Relaxed structures from a DFT study of a neutral Bi atom on Si's site in clean Si(001)-2×1, strained by +1.5% in its plane

They can include metastable forms and reference structures, such as a clean host or a free molecule. Learned potentials proposed many of the starting structures, and made any amorphous part.

A slab (BiH32Si223, net moment 1 μB), relaxed in r2SCAN+rVV10 with the first 64 atoms held:
256
Lattice="15.6054 0 0 0 15.6054 0 0 0 30" pbc="T T F"
H 1.144 1.951 6
H 2.758 1.951 6
H 5.045 1.951 6
H 6.659 1.951 6
H 8.946 1.951 6
H 10.56 1.951 6
H 12.848 1.951 6
H 14.462 1.951 6
H 1.144 5.852 6
H 2.758 5.852 6
H 5.045 5.852 6
H 6.659 5.852 6
H 8.946 5.852 6
H 10.56 5.852 6
H 12.848 5.852 6
H 14.462 5.852 6
H 1.144 9.753 6
H 2.758 9.753 6
H 5.045 9.753 6
H 6.659 9.753 6
H 8.946 9.753 6
H 10.56 9.753 6
H 12.848 9.753 6
H 14.462 9.753 6
H 1.144 13.655 6
H 2.758 13.655 6
H 5.045 13.655 6
H 6.659 13.655 6
H 8.946 13.655 6
H 10.56 13.655 6
H 12.848 13.655 6
H 14.462 13.655 6
Si 0 1.951 6.955
Si 3.901 1.951 6.955
Si 7.803 1.951 6.955
Si 11.704 1.951 6.955
Si 0 5.852 6.955
Si 3.901 5.852 6.955
Si 7.803 5.852 6.955
Si 11.704 5.852 6.955
Si 0 9.753 6.955
Si 3.901 9.753 6.955
Si 7.803 9.753 6.955
Si 11.704 9.753 6.955
Si 0 13.655 6.955
Si 3.901 13.655 6.955
Si 7.803 13.655 6.955
Si 11.704 13.655 6.955
Si 0 0 8.3
Si 3.901 0 8.3
Si 7.803 0 8.3
Si 11.704 0 8.3
Si 0 3.901 8.3
Si 3.901 3.901 8.3
Si 7.803 3.901 8.3
Si 11.704 3.901 8.3
Si 0 7.803 8.3
Si 3.901 7.803 8.3
Si 7.803 7.803 8.3
Si 11.704 7.803 8.3
Si 0 11.704 8.3
Si 3.901 11.704 8.3
Si 7.803 11.704 8.3
Si 11.704 11.704 8.3
Si 1.951 0 9.642
Si 5.851 0 9.648
Si 9.755 0 9.641
Si 13.655 0 9.65
Si 1.95 3.899 9.643
Si 5.844 3.881 9.636
Si 9.761 3.881 9.629
Si 1.951 7.803 9.645
Si 5.855 7.803 9.646
Si 9.751 7.803 9.639
Si 1.95 11.706 9.643
Si 5.844 11.725 9.636
Si 9.761 11.725 9.629
Si 13.655 3.899 9.651
Si 13.654 7.803 9.652
Si 13.655 11.706 9.651
Si 1.948 1.949 10.987
Si 5.848 1.944 11.005
Si 9.757 1.944 10.991
Si 13.657 1.949 11.001
Si 5.815 5.831 10.968
Si 9.79 5.832 10.954
Si 1.946 5.851 10.985
Si 13.659 5.851 11
Si 1.946 9.755 10.985
Si 5.815 9.774 10.968
Si 9.79 9.774 10.955
Si 13.659 9.754 11
Si 1.948 13.656 10.986
Si 5.848 13.662 11.005
Si 9.757 13.661 10.991
Si 13.657 13.656 11.001
Si 7.81 5.646 12.205
Si 7.81 9.959 12.206
Si 0.008 1.948 12.342
Si 3.889 1.946 12.342
Si 7.811 1.922 12.34
Si 11.7 1.946 12.342
Si 0.008 5.85 12.346
Si 3.883 5.84 12.349
Si 11.705 5.841 12.35
Si 0.008 9.755 12.346
Si 3.883 9.766 12.349
Si 11.705 9.765 12.35
Si 0.009 13.656 12.342
Si 3.888 13.66 12.342
Si 7.811 13.683 12.34
Si 11.7 13.659 12.342
Si 0.009 0 13.692
Si 3.882 0 13.693
Si 7.811 0 13.704
Si 11.692 0 13.693
Si 7.819 3.842 13.709
Si 0.016 3.898 13.69
Si 3.883 3.892 13.694
Si 11.705 3.892 13.694
Si 0.009 7.802 13.689
Si 3.823 7.803 13.68
Bi 7.813 7.802 13.715
Si 11.749 7.803 13.683
Si 0.016 11.707 13.69
Si 3.883 11.714 13.694
Si 11.705 11.714 13.694
Si 7.819 11.762 13.709
Si 5.842 0 15.015
Si 13.652 0 15.013
Si 5.845 3.894 15.013
Si 13.666 3.897 15.017
Si 13.679 7.803 15.026
Si 5.845 11.712 15.013
Si 13.666 11.708 15.017
Si 1.945 0 15.067
Si 9.755 0 15.068
Si 1.949 3.897 15.071
Si 9.771 3.893 15.068
Si 1.918 7.803 15.08
Si 1.949 11.708 15.071
Si 9.771 11.712 15.068
Si 5.625 7.803 15.174
Si 9.973 7.803 15.23
Si 1.949 1.948 16.428
Si 5.849 1.947 16.356
Si 9.758 1.947 16.433
Si 13.658 1.948 16.351
Si 1.946 5.845 16.431
Si 5.828 5.81 16.398
Si 13.661 5.845 16.354
Si 1.946 9.76 16.431
Si 5.828 9.795 16.398
Si 13.661 9.76 16.354
Si 1.949 13.658 16.428
Si 5.849 13.658 16.356
Si 9.757 13.659 16.433
Si 13.657 13.658 16.351
Si 9.781 5.81 16.478
Si 9.781 9.795 16.478
Si 7.763 1.949 17.734
Si 11.751 1.949 17.739
Si 15.565 1.948 17.737
Si 3.937 1.95 17.738
Si 15.565 5.849 17.743
Si 7.764 5.856 17.749
Si 7.764 9.75 17.749
Si 15.565 9.757 17.743
Si 3.937 13.655 17.738
Si 7.763 13.657 17.734
Si 11.751 13.655 17.739
Si 15.565 13.658 17.737
Si 3.917 5.833 17.769
Si 11.773 5.833 17.769
Si 3.917 9.772 17.769
Si 11.773 9.772 17.769
Si 3.979 0 19.081
Si 7.771 0 19.083
Si 11.786 0 19.082
Si 15.573 0 19.086
Si 3.923 3.885 19.105
Si 7.726 3.896 19.083
Si 11.749 3.885 19.105
Si 15.526 3.896 19.084
Si 3.976 7.802 19.089
Si 7.772 7.803 19.096
Si 11.789 7.802 19.09
Si 15.573 7.803 19.085
Si 3.923 11.72 19.105
Si 7.726 11.71 19.083
Si 11.749 11.72 19.105
Si 15.526 11.71 19.084
Si 1.98 0 20.308
Si 9.785 0 20.305
Si 1.911 3.893 20.321
Si 9.725 3.899 20.309
Si 1.977 7.802 20.312
Si 9.788 7.802 20.311
Si 1.911 11.712 20.321
Si 9.726 11.706 20.309
Si 5.88 0 20.543
Si 13.685 0 20.549
Si 5.825 3.899 20.549
Si 5.825 11.707 20.549
Si 13.637 3.894 20.56
Si 5.877 7.803 20.55
Si 13.687 7.803 20.553
Si 13.637 11.712 20.56
Si 1.948 1.943 21.627
Si 9.753 1.948 21.618
Si 9.755 5.85 21.619
Si 1.949 5.85 21.621
Si 1.949 9.754 21.621
Si 9.755 9.755 21.618
Si 1.947 13.662 21.628
Si 9.754 13.658 21.619
Si 5.854 1.948 21.937
Si 13.659 1.945 21.947
Si 5.853 5.85 21.937
Si 13.658 5.85 21.942
Si 5.853 9.755 21.937
Si 13.658 9.755 21.942
Si 5.854 13.657 21.937
Si 13.66 13.661 21.947
Si 3.783 1.849 23.148
Si 11.582 1.851 23.147
Si 7.925 2.047 23.146
Si 7.925 5.752 23.145
Si 3.781 5.951 23.146
Si 11.584 5.95 23.146
Si 3.78 9.655 23.145
Si 11.583 9.656 23.146
Si 7.926 9.852 23.144
Si 7.925 13.557 23.146
Si 3.783 13.758 23.149
Si 11.583 13.755 23.147
Si 0.123 2.043 23.16
Si 0.123 5.752 23.152
Si 0.123 9.852 23.152
Si 0.123 13.561 23.16
Si 1.003 -0.001 23.883
Si 8.797 -0.001 23.867
Si 2.911 3.9 23.866
Si 10.71 3.901 23.865
Si 0.998 7.802 23.87
Si 8.797 7.802 23.863
Si 2.911 11.707 23.866
Si 10.709 11.706 23.865
Si 8.484 3.9 24.55
Si 11.022 7.803 24.549
Si 8.484 11.704 24.55
Si 3.233 0.001 24.563
Si 11.022 0.001 24.554
Si 0.687 3.9 24.556
Si 3.225 7.803 24.552
Si 0.687 11.704 24.555

A slab (BiH32Si223, net moment 1 μB), relaxed in r2SCAN+rVV10 with the first 64 atoms held:
256
Lattice="15.6054 0 0 0 15.6054 0 0 0 30" pbc="T T F"
H 1.144 1.951 6
H 2.758 1.951 6
H 5.045 1.951 6
H 6.659 1.951 6
H 8.946 1.951 6
H 10.56 1.951 6
H 12.848 1.951 6
H 14.462 1.951 6
H 1.144 5.852 6
H 2.758 5.852 6
H 5.045 5.852 6
H 6.659 5.852 6
H 8.946 5.852 6
H 10.56 5.852 6
H 12.848 5.852 6
H 14.462 5.852 6
H 1.144 9.753 6
H 2.758 9.753 6
H 5.045 9.753 6
H 6.659 9.753 6
H 8.946 9.753 6
H 10.56 9.753 6
H 12.848 9.753 6
H 14.462 9.753 6
H 1.144 13.655 6
H 2.758 13.655 6
H 5.045 13.655 6
H 6.659 13.655 6
H 8.946 13.655 6
H 10.56 13.655 6
H 12.848 13.655 6
H 14.462 13.655 6
Si 0 1.951 6.955
Si 3.901 1.951 6.955
Si 7.803 1.951 6.955
Si 11.704 1.951 6.955
Si 0 5.852 6.955
Si 3.901 5.852 6.955
Si 7.803 5.852 6.955
Si 11.704 5.852 6.955
Si 0 9.753 6.955
Si 3.901 9.753 6.955
Si 7.803 9.753 6.955
Si 11.704 9.753 6.955
Si 0 13.655 6.955
Si 3.901 13.655 6.955
Si 7.803 13.655 6.955
Si 11.704 13.655 6.955
Si 0 0 8.3
Si 3.901 0 8.3
Si 7.803 0 8.3
Si 11.704 0 8.3
Si 0 3.901 8.3
Si 3.901 3.901 8.3
Si 7.803 3.901 8.3
Si 11.704 3.901 8.3
Si 0 7.803 8.3
Si 3.901 7.803 8.3
Si 7.803 7.803 8.3
Si 11.704 7.803 8.3
Si 0 11.704 8.3
Si 3.901 11.704 8.3
Si 7.803 11.704 8.3
Si 11.704 11.704 8.3
Si 1.95 0 9.642
Si 5.851 0 9.648
Si 9.754 0 9.641
Si 13.655 0 9.65
Si 1.951 3.899 9.643
Si 5.844 3.881 9.636
Si 9.762 3.881 9.629
Si 1.951 7.803 9.645
Si 5.855 7.803 9.646
Si 9.75 7.803 9.639
Si 1.951 11.706 9.643
Si 5.844 11.725 9.636
Si 9.762 11.725 9.629
Si 13.655 3.899 9.651
Si 13.654 7.803 9.652
Si 13.655 11.706 9.651
Si 1.948 1.949 10.986
Si 5.848 1.944 11.005
Si 9.757 1.944 10.991
Si 13.657 1.949 11.001
Si 5.815 5.832 10.968
Si 9.79 5.832 10.954
Si 1.946 5.851 10.985
Si 13.658 5.851 11
Si 1.946 9.755 10.985
Si 5.815 9.774 10.968
Si 9.79 9.774 10.954
Si 13.658 9.754 11
Si 1.948 13.656 10.986
Si 5.848 13.662 11.005
Si 9.757 13.661 10.991
Si 13.657 13.656 11.001
Si 7.81 5.645 12.205
Si 7.81 9.96 12.205
Si 0.009 1.949 12.342
Si 3.889 1.946 12.342
Si 7.811 1.923 12.34
Si 11.7 1.946 12.342
Si 0.008 5.849 12.346
Si 3.883 5.841 12.349
Si 11.704 5.841 12.35
Si 0.008 9.756 12.346
Si 3.883 9.765 12.348
Si 11.704 9.764 12.35
Si 0.008 13.656 12.342
Si 3.889 13.66 12.342
Si 7.811 13.682 12.34
Si 11.7 13.66 12.342
Si 0.016 0 13.69
Si 3.889 0 13.695
Si 7.819 0 13.702
Si 11.699 0 13.695
Si 7.812 3.843 13.711
Si 0.009 3.898 13.691
Si 3.876 3.892 13.692
Si 11.698 3.892 13.693
Si 0.016 7.802 13.688
Si 3.83 7.803 13.681
Bi 7.823 7.803 13.713
Si 11.756 7.803 13.685
Si 0.009 11.707 13.691
Si 3.876 11.714 13.692
Si 11.698 11.714 13.693
Si 7.812 11.762 13.711
Si 5.853 0 15.015
Si 13.663 0 15.013
Si 5.834 3.893 15.013
Si 13.655 3.897 15.016
Si 13.69 7.803 15.026
Si 5.834 11.712 15.013
Si 13.655 11.708 15.017
Si 1.952 0 15.067
Si 9.762 0 15.069
Si 1.942 3.898 15.07
Si 9.764 3.894 15.068
Si 1.925 7.803 15.08
Si 1.942 11.708 15.07
Si 9.764 11.712 15.068
Si 5.637 7.803 15.173
Si 9.982 7.802 15.233
Si 1.948 1.948 16.428
Si 5.849 1.947 16.355
Si 9.758 1.947 16.433
Si 13.657 1.948 16.351
Si 1.946 5.845 16.431
Si 5.828 5.81 16.398
Si 13.661 5.845 16.354
Si 1.946 9.76 16.431
Si 5.828 9.795 16.398
Si 13.661 9.76 16.354
Si 1.948 13.658 16.428
Si 5.849 13.659 16.356
Si 9.758 13.659 16.433
Si 13.657 13.658 16.351
Si 9.781 5.809 16.478
Si 9.781 9.796 16.479
Si 3.937 1.947 17.738
Si 11.751 1.947 17.739
Si 7.763 1.951 17.734
Si 15.565 1.95 17.737
Si 15.565 5.847 17.743
Si 7.763 5.854 17.749
Si 7.763 9.752 17.75
Si 15.565 9.759 17.743
Si 3.937 13.658 17.738
Si 7.763 13.654 17.734
Si 11.751 13.658 17.739
Si 15.565 13.655 17.737
Si 3.917 5.836 17.768
Si 11.774 5.835 17.769
Si 3.917 9.769 17.768
Si 11.774 9.77 17.769
Si 3.932 0 19.086
Si 7.725 0 19.079
Si 11.739 0 19.087
Si 15.526 0 19.08
Si 3.97 3.885 19.099
Si 7.772 3.896 19.088
Si 11.796 3.884 19.102
Si 15.573 3.896 19.089
Si 3.93 7.803 19.093
Si 7.725 7.803 19.091
Si 11.743 7.803 19.094
Si 15.526 7.803 19.08
Si 3.97 11.72 19.099
Si 7.772 11.71 19.088
Si 11.796 11.721 19.102
Si 15.573 11.71 19.089
Si 1.917 0 20.307
Si 9.724 0 20.305
Si 1.973 3.893 20.32
Si 9.786 3.899 20.31
Si 1.916 7.803 20.311
Si 9.728 7.803 20.31
Si 1.973 11.712 20.32
Si 9.787 11.706 20.31
Si 5.825 0 20.543
Si 13.63 0 20.549
Si 5.879 3.899 20.549
Si 5.879 11.707 20.549
Si 13.692 3.893 20.561
Si 5.822 7.803 20.55
Si 13.634 7.803 20.553
Si 13.692 11.712 20.561
Si 1.945 1.944 21.627
Si 9.753 1.948 21.619
Si 1.948 5.85 21.62
Si 9.755 5.85 21.617
Si 1.948 9.755 21.621
Si 9.755 9.755 21.618
Si 1.945 13.661 21.627
Si 9.753 13.658 21.618
Si 5.854 1.948 21.937
Si 13.66 1.944 21.948
Si 5.853 5.85 21.937
Si 13.658 5.851 21.942
Si 5.853 9.755 21.937
Si 13.658 9.754 21.942
Si 5.854 13.657 21.937
Si 13.66 13.662 21.948
Si 7.925 1.849 23.147
Si 3.782 2.048 23.147
Si 11.583 2.048 23.147
Si 3.78 5.753 23.145
Si 11.583 5.754 23.146
Si 7.926 5.95 23.144
Si 7.926 9.654 23.144
Si 3.781 9.854 23.145
Si 11.584 9.853 23.146
Si 3.781 13.558 23.146
Si 11.582 13.559 23.146
Si 7.925 13.756 23.147
Si 0.123 1.844 23.162
Si 0.124 5.951 23.152
Si 0.123 9.654 23.153
Si 0.124 13.761 23.162
Si 2.91 0.001 23.875
Si 10.706 0.001 23.867
Si 0.996 3.898 23.871
Si 8.797 3.899 23.862
Si 2.909 7.804 23.867
Si 10.709 7.804 23.863
Si 0.996 11.706 23.87
Si 8.797 11.704 23.862
Si 3.222 3.901 24.55
Si 11.021 3.901 24.548
Si 3.222 11.706 24.55
Si 11.021 11.706 24.548
Si 0.687 0 24.576
Si 8.481 -0.001 24.556
Si 0.685 7.802 24.558
Si 8.484 7.802 24.55

A slab (BiH32Si223, net moment 1 μB), relaxed in r2SCAN+rVV10 with the first 64 atoms held:
256
Lattice="15.6054 0 0 0 15.6054 0 0 0 30" pbc="T T F"
H 1.144 1.951 6
H 2.758 1.951 6
H 5.045 1.951 6
H 6.659 1.951 6
H 8.946 1.951 6
H 10.56 1.951 6
H 12.848 1.951 6
H 14.462 1.951 6
H 1.144 5.852 6
H 2.758 5.852 6
H 5.045 5.852 6
H 6.659 5.852 6
H 8.946 5.852 6
H 10.56 5.852 6
H 12.848 5.852 6
H 14.462 5.852 6
H 1.144 9.753 6
H 2.758 9.753 6
H 5.045 9.753 6
H 6.659 9.753 6
H 8.946 9.753 6
H 10.56 9.753 6
H 12.848 9.753 6
H 14.462 9.753 6
H 1.144 13.655 6
H 2.758 13.655 6
H 5.045 13.655 6
H 6.659 13.655 6
H 8.946 13.655 6
H 10.56 13.655 6
H 12.848 13.655 6
H 14.462 13.655 6
Si 0 1.951 6.955
Si 3.901 1.951 6.955
Si 7.803 1.951 6.955
Si 11.704 1.951 6.955
Si 0 5.852 6.955
Si 3.901 5.852 6.955
Si 7.803 5.852 6.955
Si 11.704 5.852 6.955
Si 0 9.753 6.955
Si 3.901 9.753 6.955
Si 7.803 9.753 6.955
Si 11.704 9.753 6.955
Si 0 13.655 6.955
Si 3.901 13.655 6.955
Si 7.803 13.655 6.955
Si 11.704 13.655 6.955
Si 0 0 8.3
Si 3.901 0 8.3
Si 7.803 0 8.3
Si 11.704 0 8.3
Si 0 3.901 8.3
Si 3.901 3.901 8.3
Si 7.803 3.901 8.3
Si 11.704 3.901 8.3
Si 0 7.803 8.3
Si 3.901 7.803 8.3
Si 7.803 7.803 8.3
Si 11.704 7.803 8.3
Si 0 11.704 8.3
Si 3.901 11.704 8.3
Si 7.803 11.704 8.3
Si 11.704 11.704 8.3
Si 1.951 0 9.639
Si 5.852 0 9.646
Si 9.753 0 9.638
Si 13.654 0 9.646
Si 1.951 3.901 9.639
Si 5.852 3.901 9.646
Si 9.753 3.901 9.639
Si 13.654 3.901 9.646
Si 1.951 7.803 9.639
Si 5.852 7.803 9.646
Si 9.753 7.803 9.639
Si 13.655 7.803 9.646
Si 1.951 11.704 9.639
Si 5.852 11.704 9.646
Si 9.753 11.704 9.638
Si 13.654 11.704 9.646
Si 1.952 1.95 10.979
Si 5.853 1.951 10.992
Si 9.753 1.951 10.979
Si 13.655 1.95 10.993
Si 1.951 5.852 10.979
Si 5.852 5.852 10.992
Si 9.753 5.852 10.978
Si 13.654 5.852 10.992
Si 1.951 9.754 10.98
Si 5.852 9.753 10.992
Si 9.753 9.753 10.979
Si 13.654 9.754 10.993
Si 1.952 13.655 10.979
Si 5.852 13.655 10.992
Si 9.752 13.655 10.978
Si 13.653 13.655 10.992
Si 0.009 1.95 12.329
Si 7.811 1.95 12.329
Si 3.895 1.95 12.329
Si 11.695 1.951 12.329
Si 0.008 5.852 12.328
Si 3.894 5.851 12.33
Si 7.811 5.852 12.329
Si 11.695 5.851 12.329
Si 0.008 9.754 12.329
Si 3.895 9.755 12.33
Si 7.81 9.753 12.33
Si 11.695 9.755 12.329
Si 0.007 13.654 12.326
Si 3.895 13.655 12.33
Si 7.811 13.655 12.329
Si 11.694 13.655 12.328
Si 3.893 0.001 13.675
Si 7.813 -0.001 13.674
Si 11.688 0 13.672
Si 0.014 3.901 13.672
Si 3.893 3.9 13.674
Si 7.817 3.9 13.673
Si 11.694 3.901 13.674
Si 0.008 7.802 13.672
Si 3.887 7.803 13.672
Si 7.81 7.802 13.673
Si 11.687 7.803 13.671
Si 0.013 11.706 13.671
Si 3.895 11.705 13.675
Si 7.817 11.705 13.672
Si 11.692 11.705 13.674
Si 0.012 15.603 13.67
Si 5.854 -0.001 14.998
Si 9.749 0 15.045
Si 13.652 -0.002 14.984
Si 1.953 3.9 15.041
Si 5.857 3.899 14.992
Si 9.755 3.9 15.044
Si 13.658 3.901 14.99
Si 1.947 7.803 15.041
Si 5.847 7.803 14.992
Si 9.748 7.803 15.043
Si 13.648 7.803 14.987
Si 1.953 11.708 15.039
Si 5.859 11.707 14.994
Si 9.754 11.706 15.044
Si 13.656 11.706 14.989
Si 1.951 15.602 15.04
Si 13.658 1.946 16.317
Si 5.858 1.952 16.331
Si 5.848 5.849 16.322
Si 13.651 5.854 16.32
Si 5.848 9.755 16.323
Si 13.649 9.753 16.318
Si 5.861 13.654 16.333
Si 13.659 13.658 16.321
Si 1.95 1.947 16.392
Si 9.754 1.95 16.402
Si 1.949 5.852 16.395
Si 9.75 5.852 16.398
Si 1.943 9.758 16.39
Si 9.747 9.754 16.398
Si 1.963 13.655 16.399
Si 9.755 13.656 16.402
Si 3.938 1.942 17.698
Si 11.75 1.943 17.699
Si 15.566 1.944 17.699
Si 7.77 1.951 17.72
Si 3.938 5.85 17.704
Si 7.758 5.851 17.704
Si 11.74 5.851 17.703
Si 15.563 5.852 17.7
Si 3.93 9.765 17.694
Si 7.758 9.754 17.707
Si 11.737 9.756 17.701
Si 15.559 9.756 17.696
Si 3.951 13.651 17.715
Si 7.772 13.656 17.72
Si 11.748 13.66 17.701
Si 15.575 13.66 17.695
Si 3.922 3.89 19.039
Si 11.752 3.893 19.037
Si 15.53 3.896 19.035
Si 3.951 7.815 19.028
Si 7.747 7.798 19.047
Si 11.765 7.804 19.046
Si 15.56 7.806 19.039
Si 11.749 11.71 19.04
Si 15.544 11.711 19.032
Si 15.584 15.602 19.048
Si 3.987 0 19.054
Si 7.779 0.003 19.071
Si 11.787 0 19.052
Si 7.732 3.91 19.061
Si 3.947 11.699 19.062
Si 7.734 11.698 19.061
Si 9.797 0.007 20.295
Si 1.914 3.89 20.269
Si 9.751 3.888 20.273
Si 1.96 7.808 20.266
Si 9.758 7.815 20.273
Si 1.928 11.704 20.272
Si 9.747 11.704 20.273
Si 1.989 15.601 20.278
Si 5.883 0.005 20.525
Si 5.81 3.873 20.501
Si 13.635 3.892 20.499
Si 5.842 7.84 20.49
Si 13.666 7.803 20.5
Si 5.838 11.694 20.532
Si 13.646 11.721 20.484
Si 13.693 15.598 20.504
Si 9.804 5.849 21.544
Si 1.956 1.946 21.59
Si 9.776 1.958 21.617
Si 1.891 5.85 21.559
Si 1.953 9.754 21.581
Si 9.714 9.759 21.59
Si 1.956 13.65 21.587
Si 9.757 13.652 21.599
Si 5.63 5.865 21.794
Si 5.857 1.949 21.933
Si 13.683 1.943 21.887
Si 13.668 5.848 21.883
Si 5.868 9.748 21.945
Si 13.699 9.771 21.858
Si 5.847 13.655 21.909
Si 13.672 13.651 21.898
Si 3.778 1.848 23.133
Si 11.636 1.837 23.114
Si 0.128 2.045 23.118
Si 7.946 2.012 23.14
Si 0.101 5.743 23.121
Si 11.609 5.837 23.113
Si 3.674 5.956 23.111
Si 3.774 9.653 23.12
Si 11.643 9.792 23.069
Si 0.129 9.864 23.117
Si 7.915 13.547 23.118
Si 0.129 13.552 23.118
Si 3.78 13.753 23.126
Si 11.606 13.759 23.118
Si 7.961 9.792 23.157
Bi 7.836 5.821 23.348
Si 2.869 3.884 23.843
Si 0.971 7.802 23.83
Si 2.903 11.705 23.841
Si 10.642 11.761 23.834
Si 0.997 15.602 23.842
Si 8.812 15.57 23.82
Si 10.718 3.814 23.917
Si 10.623 7.855 23.855
Si 0.646 3.893 24.542
Si 3.19 7.809 24.532
Si 0.676 11.707 24.538
Si 8.435 11.697 24.514
Si 3.22 15.601 24.538
Si 11.035 15.601 24.504
Si 8.489 8.063 24.739
Si 8.545 3.635 24.819
